{"formula": "CaY2Pt2Au", "sg": "I4mm, tetragonal", "xc": "DFT (PBEsol)", "density of states within about 0.4 eV of the Fermi energy [states/eV per atom]": 0.549}
{"formula": "Hf3InN", "sg": "Cmcm, orthorhombic", "xc": "HSE12", "density of states within about 0.4 eV of the Fermi energy [states/eV per atom]": 0.334}